Computed values

Crystal; System; Functional; Remark; Initial-state chemical shift of the O 1s binding energy from its mean in the defect-free film [eV]; Initial-state O 1s core-level binding energy shift relative to the same atom in the defect-free structure [eV]
amorphous InGaZnO4 (a-InGaZnO4); "O atom (bonded to 2 In and 1 Ga; 2.49 Å from the defect) at interstitial H (charge -1; as H on metal; nearest metals Ga at 1.6 Å, In at 2.1 Å, In at 2.7 Å, Zn at 3.3 Å and In at 3.4 Å)"; r²SCAN; "not checked against measurements; a learned potential made the glass; usually not the lowest form at this charge; without the cell's charged background, about 0.2 eV higher per unit of positive charge; with the core hole its sign may differ"; -0.18; -0.16